Calculated properties

DFT (PBEsol) run on Al4CdSbAs3Se (Pm) finished: hole effective mass (harmonic mean over directions) = 0.267 m_e, median of the energy distribution of optical transitions = 4.060 eV, E_mix (ref. CdAl4As4Se and CdAl4Sb4Se, both R3m) = 12.57 meV atom⁻¹
HSE06+D3(BJ) run on Ca4H2F2Br3Cl (Fmm2) (remark: doubtful) finished: hole effective mass (harmonic mean over directions) = 1.377 m_e
mTASK run on NbSeSI2 (P-1) finished: hole effective mass (harmonic mean over directions) = 1.672 m_e
r2SCAN meta-GGA run on ordered In0.5Al0.5As0.125P0.625Sb0.25 (P1) finished: hole effective mass (harmonic mean over directions) = 0.224 m_e, E_mix (ref. In2Al2P3Sb and In2Al2As3Sb, both Cm) = 5.073 meV atom⁻¹